ZrO2: monoclinic ZrO2 with 2 N and 3 H added, in charge state +1, structure 8343ca by PBEsol → total energy change from the initial state -1.10 eV
CsNi4Ga2Se2(001) surface (P4/mmm), no spin by DFT (PBE) → work function Φ 1.07 eV
Zn2GaSe3Br (P1) by derived from HSE06, and from the study of doping limits (r²SCAN+rVV10, against HSE06's band edges) → separation of the n-type and p-type Fermi-level pinning energies 0.95 eV
CuAl2Te3Cl (Cm) by HSE06+D3 → theoretical band gap 2.12 eV
BaEuO2 (R-3m) by DFT (r2SCAN) (remark: the magnetic order is undecided) → magnetic moment 0.00 μB/atom
Tl3TaSe4 (I-43m) by r²SCAN+rVV10 → volume 30.5 Å³/atom
SrIr3B2 (P6/mmm) by PBEsol, quasi-harmonic to first order → PBEsol coefficient of linear thermal expansion (CLTE) at 300 K, averaged over the three axes 7.4 ×10⁻⁶ K⁻¹, linear thermal expansivity α averaged from 300 K to 1000 K using the PBEsol functional 8.3 ×10⁻⁶ K⁻¹, mode-averaged Grüneisen parameter at 300 K calculated with the PBEsol functional 1.98, thermal pressure coefficient αK_T at 300 K (PBEsol) 5.15 MPa/K
Al2O3: α-Al2O3 with 1 C and 2 H added, structure 656609 by PBEsol → total energy change from the initial state -7.07 eV